According to r²SCAN, the (116) face of Pd<sub>7</sub>In (I4/mmm) has a work function of 4.9 eV.
According to r²SCAN, the (121) surface of YMg5Pd6 (Cmmm) has a work function of 3.9 eV.
At the r²SCAN level, the (010) surface of YVB4 (Pbam) shows a work function of 4.2 eV.
According to r²SCAN, the (01-15) face of Hf<sub>4</sub>CN<sub>3</sub> (R-3m) has a work function of 3.1 eV.
At the r²SCAN level, the (10-10) face of V<sub>3</sub>AsTe<sub>3</sub> (P6<sub>3</sub>/m) shows a work function of 5.2 eV.
At the r²SCAN level, the (001) face of CaPtCd<sub>2</sub> (Cmcm) shows a work function of 3.7 eV.
At the r²SCAN level, the (100) face of PdPt<sub>8</sub> (I4/mmm) shows a work function of 5.3 eV.
According to r2SCAN+rVV10, the (10-11) face of hexagonal hafnium diboride has a work function of 4.4 eV. When HfB2 (P6/mmm) is measured, the work function is 3.5 eV (thermionic emission).